compound, symmetry, case, method, result
AsSbBrCl2I3, -, sheet, r²SCAN, mixing energy relative to isostructural AsSbCl3I3 and AsSbBr3I3 sheets 0.961 meV/atom
orthorhombic palladium monogermanide (001) surface, -, 6.2 Å thick layer, PBE, average DOS within approximately ±0.2 eV of the Fermi level 0.462 states/eV per atom
In2AlAsSb2, P3m1, "(11-20) surface, 8.8 Å film", PBEsol, surface energy γ 0.40 J/m^2
B1 sodium fluoride (110) surface, -, 11.3 Å thick layer, RPBE, electron affinity 0.96 eV